crystal  symmetry  system  functional  remark  result
Y$_{2}$AuGa  Amm2  recoil-free γ-ray resonance absorption by gold-197  DFT (r2SCAN)  -  Mössbauer quadrupole splitting of gold 2.93 mm/s; V$_{zz}$ at the Au nucleus 27.3 ×10²¹ V/m²; gold electric field gradient (EFG) asymmetry parameter 0.26
CaLa$_{3}$Au$_{4}$  I4/mmm  -  DFT (r2SCAN)  -  absolute value of the nuclear quadrupole coupling constant of gold 15.8 MHz; highest Au NQR frequency 8.57 MHz
rhombohedral perovskite lanthanum aluminum oxide  -  Mg$_\text{Al}$–Sr$_\text{La}$ pair  PBE0  the host may rearrange around Mg_Al–Sr_La(+1); a level of Mg_Al–Sr_La may be missing  (+1/0) donor level above the valence band 0.55 eV
Hf2TiNiIr2Al3  Amm2  -  DFT (r2SCAN)  -  V$_{zz}$ at the Ir nucleus 40.3 ×10²¹ V/m²; iridium electric field gradient (EFG) asymmetry parameter 0.20; absolute value of the nuclear quadrupole coupling constant of iridium 795 MHz; highest Ir NQR frequency 400 MHz